DFT results

| Formula | Functional | Result |
|---|---|---|
| F-Si(NH)-O-Si-CN surface dimer | VASP (PBE, half hole) | N 1s shift -0.90 eV; Si 2p shift of the left atom 1.82 eV; Si 2p shift of the right atom 1.47 eV |
| F–Si–CH2–Si(NH)–F dimers at −1% strain | r2SCAN ΔSCF with a full core hole | N 1s shift -0.77 eV; Si 2p shift of the left atom 1.35 eV |
| HO–Si(NH)–S–Si–Cl surface dimer under +2% strain | r2SCAN ΔSCF with a full core hole | N 1s shift -1.30 eV; Si 2p shift of the right atom 1.49 eV |
| +0.5%-strained, O-bridged dimer structure NC–Si–O–Si–OH | Quantum ESPRESSO (PBE, equivalent core) | N 1s shift -1.29 eV; Si 2p shift of the left atom 1.63 eV; Si 2p shift of the right atom 1.64 eV |
| Br–Si–NH–Si–CN dimers at +0.5% strain | Quantum ESPRESSO (PBE, equivalent core) | N 1s shift -1.36 eV; Si 2p shift of the left atom 1.08 eV; Si 2p shift of the right atom 1.15 eV |
| surface with H3C–Si(NH)–Si–H dimers under +1.5% strain | Quantum ESPRESSO (PBE, equivalent core) | N 1s shift -1.17 eV; Si 2p shift of the left atom 0.50 eV; Si 2p shift of the right atom 0.03 eV |
| H3C–Si(NH)–O–Si(O)–OCH3 surface dimer at a strain of +1.5% | VASP (PBE, half hole) | N 1s shift -1.77 eV; Si 2p shift of the right atom 2.02 eV |
| −2%-strained, O-bridged dimer structure H2N–Si–O–Si–NH2 | VASP (PBE, initial state) | N 1s shift -0.43 eV; Si 2p shift of the right atom 0.87 eV |
| NC–Si–O–Si–F dimers at +1.5% strain | r2SCAN ΔSCF with a full core hole | N 1s shift -1.08 eV; Si 2p shift of the right atom 1.64 eV |
| H3CO–Si(NH)–O–Si(O)–OCH3 dimers | VASP (PBE, half hole) | N 1s shift -1.65 eV; Si 2p shift of the right atom 2.05 eV |
| H2N–Si–Si(NH)–Cl dimers at +1.5% strain | VASP (PBE, initial state) | N 1s shift -0.41 eV |
| H3C–Si(μ-NH)Si–H surface dimer (strain ε = +1.5%) | VASP (PBE, half hole) | N 1s shift -0.95 eV; Si 2p shift of the right atom 0.82 eV |
| Cl–Si(NH)–O–Si–NH2 dimer under +2% strain | Quantum ESPRESSO (PBE, equivalent core) | N 1s shift -0.04 eV; Si 2p shift of the right atom 1.51 eV |
| H2N–Si(O)–O–Si–OH surface dimer at −1% strain | r2SCAN ΔSCF with a full core hole | N 1s shift 0.47 eV; Si 2p shift of the left atom 1.93 eV |
| F–Si–O–Si(CH2)(O)–NH2 dimer under −1% strain | VASP (PBE, half hole) | N 1s shift 0.84 eV; Si 2p shift of the left atom 2.13 eV |
| HS–Si(O)–NH–Si–CN dimer on a +0.5% strained surface | VASP (PBE, half hole) | N 1s shift -0.83 eV; Si 2p shift of the right atom 1.24 eV |
| Br–Si–NH–Si(O)–Br dimer under +0.5% strain | Quantum ESPRESSO (PBE, equivalent core) | N 1s shift -0.65 eV; Si 2p shift of the right atom 1.85 eV |
| dimer-reconstructed H3CO–Si(NH)–O–Si–CH3 surface | r2SCAN ΔSCF with a full core hole | N 1s shift -1.01 eV; Si 2p shift of the right atom 1.21 eV |
| H2N–Si–Si(CH2)–Br surface dimer under +2% strain | Quantum ESPRESSO (PBE, equivalent core) | N 1s shift -0.26 eV |
| NC–Si(NH)–NH–Si–Br dimer under +1% strain | VASP (PBE, initial state) | N 1s shift -0.42 eV; Si 2p shift of the left atom 0.38 eV; Si 2p shift of the right atom 0.78 eV |
| NC–Si–CH2–Si–F dimers at +1.5% strain | VASP (PBE, half hole) | N 1s shift -1.08 eV; Si 2p shift of the right atom 1.16 eV |
| −1%-strained NC–Si–NH–Si(O)–F dimer structure | r2SCAN ΔSCF with a full core hole | N 1s shift -1.01 eV; Si 2p shift of the left atom 1.31 eV |
| F–Si–O–Si(NH)–OCH3 dimers | VASP (PBE, initial state) | N 1s shift -0.56 eV; Si 2p shift of the right atom 0.60 eV |
| H–Si–NH–Si(O)(O)–SH dimers at −1% strain | Quantum ESPRESSO (PBE, equivalent core) | N 1s shift -0.13 eV |